Simulation summary

## hydroxylated monoclinic ZrO2(-111), with 4.5 bridging OH per nm², band of the O-H stretch of weakly hydrogen-bonded OH bonded to two Zr (one mode per cell) at the reacting site after the step O-H* + MoO2Cl2 → O-MoO2Cl* + HCl, 1.3 nm² cell
rev-vdW-DF2 results
remark: the product may have lower forms
average length of the bonds undergoing the stretching vibration: 0.980 Å

## α-cristobalite SiO2(101) with 4.9 single silanols per nm², band of the O-H stretch of OH bonded to Hf (the 2nd highest in wavenumber of 3 such; one mode per cell) at the reacting site before the step Hf-O-H* + HfCl4 → Hf-O-HfCl3* + HCl (earlier: HfCl4 binds at O-H and loses Cl as HCl, then H2O replaces the grafted group's Cl with OH, releasing HCl (three times)), 1.6 nm² cell
PBEsol results
average length of the bonds undergoing the stretching vibration: 0.969 Å

## Ru(0001) with no preadsorbed species, band of the Si-C stretch of CH3 bonded to Si (mixed with the rock of CH3 bonded to Ru and Si; one mode per cell) at the reacting site before the step Cl* + SiMe3* → SiMe3Cl (earlier: SiMe3Cl dissociates at its bond to Cl), simulation cell of 1.0 nm²
PBEsol results
average length of the bonds undergoing the stretching vibration: 1.892 Å

## clean monoclinic HfO2(-111) surface, band of the Hf-Cl stretch of Cl bonded to Hf (one mode per cell) at the reacting site after the step HfCl4 → HfCl3* + Cl*, simulation cell of 1.3 nm²
PBEsol results
remark: the product may have lower forms
average length of the bonds undergoing the stretching vibration: 2.307 Å

## clean GaN(10-10), band of the antisymmetric Ga-N stretch of NH bonded to three Ga (mixed with the skeletal bend at NH bonded to three Ga; 2 modes per cell) at the reacting site after the step H2O(g) → OH* + H* (at two bonded surface atoms (bare Ga and bare N)), 1.3 nm² cell
rev-vdW-DF2 results
remark: the product may have lower forms
average length of the bonds undergoing the stretching vibration: 1.951 Å

## OH/H-terminated Si(100)-(2×1) (one of each per dimer, all OH on the same side of the dimer row), band of the antisymmetric C-H stretch of CH3 bonded to C (6 modes per cell) at the reacting site after the step O-H* + Hf(NEtMe)4 → O-Hf(NEtMe)3* + HNEtMe, simulation cell of 1.2 nm²
PBEsol results
remark: the product may have lower forms
average length of the bonds undergoing the stretching vibration: 1.103 Å

## fluorinated wurtzite ZnO(10-10), with 11.9 F per nm², band of the Zn-F stretch of F bonded to two Zn (mixed with the antisymmetric Zn-F stretch of F bonded to two Zn; antisymmetric Zn-F stretch of F bonded to three Zn; one mode per cell), simulation cell of 1.3 nm²
PBEsol results
average length of the bonds undergoing the stretching vibration: 1.945 Å

## hydroxylated MgO(111), with 13.1 bridging OH per nm², band of the Mo-O stretch of O bonded to three Mg and Mo (mixed with the skeletal bend at Mg bonded to six O; one mode per cell) at the reacting site after the step O-H* + MoO2Cl2 → O-MoO2Cl* + HCl, 0.9 nm² cell
rev-vdW-DF2 results
remark: the product may have lower forms
average length of the bonds undergoing the stretching vibration: 1.859 Å